Simulation summary

Task: estimate the rev-vdW-DF2 result for Ir(cyclo[CCH2CH2CHCHCH2CH2CH])* → Ir* + cyclo[CCH2CH2CHCHCH2CH2CH]* on Ir(111) with 3.9 N/nm² preadsorbed (in-plane cell area 1.03 nm²) (remark: this method missed its lab check on clean surfaces' barriers; the layer rearranges into a higher form than its reference, and a lower one may exist; a lower path may have been missed; DFT didn't follow the whole path; the saddle is mainly another motion than the bond's breaking).
Answer: Ea,rev (from separately adsorbed products) 1.47 eV